Calculated properties

1. La2Co2Ge (space group C2/c, No. 15): r²SCAN orbital-resolved DOS at E_F for La 5d (eV⁻¹ per La atom) 0.44, orbital-resolved DOS at E_F for La 4f (eV⁻¹ per La atom) 0.065, orbital-resolved DOS at E_F for Co 3d (eV⁻¹ per Co atom) 0.79, orbital-resolved DOS at E_F for Ge 4s (eV⁻¹ per Ge atom) 0.022, orbital-resolved DOS at E_F for Ge 4p (eV⁻¹ per Ge atom) 0.29
2. Zr2TcTl (space group P4/mmm, No. 123): r²SCAN orbital-resolved DOS at E_F for Zr 4d (eV⁻¹ per Zr atom) 0.44, orbital-resolved DOS at E_F for Tc 4d (eV⁻¹ per Tc atom) 0.19, orbital-resolved DOS at E_F for Tl 6s (eV⁻¹ per Tl atom) 0.023, orbital-resolved DOS at E_F for Tl 6p (eV⁻¹ per Tl atom) 0.18
3. MgIr2O6 (space group P321, No. 150): r²SCAN orbital-resolved DOS at E_F for Ir 5d (eV⁻¹ per Ir atom) 0.99, orbital-resolved DOS at E_F for O 2p (eV⁻¹ per O atom) 0.35
4. Sr2Mg6Zn (space group C2/m): r²SCAN orbital-resolved DOS at E_F for Sr 4d (eV⁻¹ per Sr atom) 0.87, orbital-resolved DOS at E_F for Zn 3d (eV⁻¹ per Zn atom) 0.004
5. Ba2GaN (space group Pnma, No. 62): r2SCAN+rVV10 orbital-resolved DOS at E_F for Ba 5d (eV⁻¹ per Ba atom) 0.34, orbital-resolved DOS at E_F for Ga 4s (eV⁻¹ per Ga atom) 0.013, orbital-resolved DOS at E_F for Ga 4p (eV⁻¹ per Ga atom) 0.53, orbital-resolved DOS at E_F for N 2p (eV⁻¹ per N atom) 0.15
6. MgPt9Sn2 (space group P4/mmm, No. 123): r²SCAN orbital-resolved DOS at E_F for Pt 5d (eV⁻¹ per Pt atom) 0.69, orbital-resolved DOS at E_F for Sn 5s (eV⁻¹ per Sn atom) 0.041, orbital-resolved DOS at E_F for Sn 5p (eV⁻¹ per Sn atom) 0.089
7. TaNiSe3 (space group P2_1/m, No. 11): r2SCAN+rVV10 orbital-resolved DOS at E_F for Ni 3d (eV⁻¹ per Ni atom) 0.83, orbital-resolved DOS at E_F for Ta 5d (eV⁻¹ per Ta atom) 0.29, orbital-resolved DOS at E_F for Se 4p (eV⁻¹ per Se atom) 0.27
8. Ca3PtIn3Si2 (space group P-62m, No. 189): r²SCAN orbital-resolved DOS at E_F for Ca 3d (eV⁻¹ per Ca atom) 0.19, orbital-resolved DOS at E_F for Pt 5d (eV⁻¹ per Pt atom) 0.079, orbital-resolved DOS at E_F for In 5s (eV⁻¹ per In atom) 0.047, orbital-resolved DOS at E_F for In 5p (eV⁻¹ per In atom) 0.27, orbital-resolved DOS at E_F for Si 3p (eV⁻¹ per Si atom) 0.29